Formula; Case; Functional; Remark; Minimum eigenvalue of the total (electronic + ionic) dielectric tensor; Middle eigenvalue of ε_static; Maximum static dielectric eigenvalue ε_max
perovskite SrTiO3 with 1 substitutional Ca_Ti and 1 V_O in 8 formula units; lowest-energy config. found, stress = 0, SG P1, pseudocubic a ≤ b ≤ c, single domain, 0 K, const. strain; DFT-LDA; "the same calculation in r2SCAN+rVV10 missed its lab check; a very soft mode makes the permittivity uncertain along one axis; the cell is polar, so this may be a frozen ferroelectric's response; omits the quantum motion that keeps real SrTiO3 non-polar"; 58.3; 104; 133
perovskite CaTiO3:Si (1 Si_Ti per 8 f.u.); unstressed P-1 cell, pseudocubic setting a ≤ b ≤ c, monodomain, constant strain, 0 K; r2SCAN+rVV10 with PBEsol's Born charges and ε∞; "this method missed its lab check; functionals disagree over twofold along one direction; r2SCAN+rVV10 overestimates undoped CaTiO3's permittivity"; 154; 171; 209
perovskite BaTiO3 with 1 V_Ba + 1 V_O per 8 f.u.; lowest-energy config. found, zero-stress cell, s.g. Cm, pc axes a ≤ b ≤ c, monodomain, const. strain, 0 K; r2SCAN+rVV10 with PBEsol's Born charges and ε∞; "this method missed its lab check; the cell is polar, so this may be a frozen ferroelectric's response"; 20.5; 65.9; 88.7
rutile TiO2 with 1 Zn for Ti and 1 W for Ti in 8 formula units; lowest arrangement found, stress-free, space group Cm, the ideal rutile cell's axes a ≤ b, single domain at 0 K and fixed strain; r2SCAN+rVV10 with PBEsol's Born charges and ε∞; "this method missed its lab check; a very soft mode makes the permittivity uncertain along one axis; functionals give different space groups; the cell is polar, so this may be a frozen ferroelectric's response; undoped rutile TiO2 comes out much too soft"; 72.2; 89.7; 331
rutile-type TiO2; (001) film strained 25% of the way to the lattice of MoO2, space group I212121, the ideal rutile cell's axes a ≤ b, single domain at 0 K and fixed strain; r2SCAN+rVV10 with PBEsol's Born charges and ε∞; "this method missed its lab check; its symmetry isn't settled; undoped rutile TiO2 comes out much too soft"; 184; 190; 346
perovskite SrTiO3 with 5 Hf for Ti in 8 formula units; one quasi-random cell, stress-free, space group P1, pseudocubic axes a ≤ b ≤ c, single domain at 0 K and fixed strain; DFT-LDA; "the same calculation in r2SCAN+rVV10 missed its lab check; the cell is polar, so this may be a frozen ferroelectric's response; omits the quantum motion that keeps real SrTiO3 non-polar"; 39.1; 41.8; 59.5
Ga-doped rutile TiO2 with 2 Ga replacing Ti and 1 O vacancy per 24 formula units; lowest arrangement found, stress-free, space group Amm2, the ideal rutile cell's axes a ≤ b, single domain at 0 K and fixed strain; r2SCAN+rVV10 with PBEsol's Born charges and ε∞; "this method missed its lab check; functionals disagree over twofold along one direction; undoped rutile TiO2 comes out much too soft"; 134; 176; 403
oxygen-deficient Al-doped rutile TiO2 (4 Ti-site Al and 2 O vacancies in 16 f.u.); lowest arrangement found, stress-free, space group C2/m, the ideal rutile cell's axes a ≤ b, single domain at 0 K and fixed strain; r2SCAN+rVV10 with PBEsol's Born charges and ε∞; "this method missed its lab check; undoped rutile TiO2 comes out much too soft"; 17.6; 24.4; 45.7
anatase polymorph of TiO2 with 1 Mg and 2 Sb incorporated substitutionally at Ti sites for every 8 formula units; minimum-energy configuration among those examined, no residual stress, sp. gr. P2, anatase parent-cell axes (a ≤ b), monodomain at constant strain and 0 K; DFT-LDA; the same calculation in r2SCAN+rVV10 missed its lab check; 16.2; 24.4; 29.8
perovskite SrTiO3:Ca (4 Ca_Sr per 8 f.u.); one quasi-random cell, (110) film clamped to the lattice of SrRuO3, space group P1, pseudocubic axes a ≤ b, single domain at 0 K and fixed strain; r2SCAN+rVV10 with PBEsol's Born charges and ε∞; "this method missed its lab check; the perovskite cell's tilts and polarity may come from its cation order; functionals give different space groups; for one orientation of the dopants; the cell is polar, so this may be a frozen ferroelectric's response; omits the quantum motion that keeps real SrTiO3 non-polar"; 39.6; 204; 1120
(001)-stacked superlattice of perovskite-structured SrTiO3 and BaZrO3; 1 and 1 cation planes in turn, stress-free, space group Pc, pseudocubic axes a ≤ b, single domain at 0 K and fixed strain; DFT (PBEsol); "the same calculation in r2SCAN+rVV10 missed its lab check; the cell is polar, so this may be a frozen ferroelectric's response; omits the quantum motion that keeps real SrTiO3 non-polar"; 33.1; 46.4; 53.6
rutile TiO2 codoped with 1 Pb_Ti and 2 Ta_Ti per 8 f.u.; clamped single-domain crystal at 0 K, lowest-energy atomic arrangement found, optimized at zero stress, space group Cm, referred to ideal rutile axes a ≤ b; r2SCAN+rVV10 with PBEsol's Born charges and ε∞; "this method missed its lab check; the cell is polar, so this may be a frozen ferroelectric's response; undoped rutile TiO2 comes out much too soft"; 16.1; 42.1; 46.0
perovskite BaTiO3 with 1 Y for Ti and 1 F for O in 8 formula units; lowest arrangement found, stress-free, space group P1, pseudocubic axes a ≤ b ≤ c, single domain at 0 K and fixed strain; DFT-LDA; "the same calculation in r2SCAN+rVV10 missed its lab check; the cell is polar, so this may be a frozen ferroelectric's response"; 33.6; 38.7; 49.3
perovskite LaScO3; (001) film at 0% biaxial strain, space group Pnma, pseudocubic axes a ≤ b, single domain at 0 K and fixed strain; DFT (PBEsol); not checked against measurements; 29.6; 32.5; 32.9
anatase polymorph of TiO2 with substitution of 1 Ti by Sc and 1 O by Cl in every 8 formula units; minimum-energy configuration among those examined, no residual stress, sp. gr. P1, anatase parent-cell axes (a ≤ b), monodomain at constant strain and 0 K; DFT (PBEsol); "the same calculation in r2SCAN+rVV10 missed its lab check; functionals give different space groups; the cell is polar, so this may be a frozen ferroelectric's response"; 25.7; 56.5; 98.0
perovskite polymorph of CdHfO3; unstressed R3c cell, pseudocubic setting a ≤ b ≤ c, monodomain, constant strain, 0 K; r2SCAN+rVV10 with PBEsol's Born charges and ε∞; not checked against measurements; 20.9; 20.9; 31.3